DFT results

CaZn2O3 [P31m]
functional: DFT (r2SCAN)
orientationally averaged effective hole mass (harmonic average): 2.886 mₑ